Q: What does HSE06 + one-dimensional multiphonon theory give for interstitial H next to interstitial H in monoclinic HfO2 [P21/c] (net spin 1 μB at charge -1 and 0 μB at charge -2, in a metastable form at charge -1) (remark: one charge is never the lowest (negative U); it has rearranged away from the named sites; the pair isn't bound at some charges; the carrier changes its orbital on the way; the host also self-traps holes; from an extrapolated curve; other routes probably dominate; depends on where the coupling is taken; such values missed their lab check badly, and real capture can be far faster)?
A: The direct multiphonon-emission cross section for valence-band hole capture at 300 K, q = -2 is 5.5e-16 cm², the direct multiphonon-emission cross section for valence-band hole capture at 150 K, q = -2 is 3e-16 cm², the direct multiphonon-emission cross section for valence-band hole capture at 450 K, q = -2 is 1.2e-15 cm², the C_p (300 K, direct multiphonon capture, defect charge q = -2 before capture) is 3.6e-09 cm³/s and the apparent activation energy E_σ for hole capture at charge -2, from the cross-section near 300 K is 0.04 eV.

Q: What does DD-r²SCAN + one-dimensional multiphonon theory with HSE06 coupling give for a vacancy of C next to a vacancy of C in 4H-SiC [P63mc] (on the hexagonal site of C and the quasi-cubic site of C, net spin 0 μB at charge +2 and 1 μB at charge +1) (remark: such values missed their lab check badly, and real capture can be far faster)?
A: The direct multiphonon-emission cross section for valence-band hole capture at 300 K, q = +1 is 3.3e-20 cm².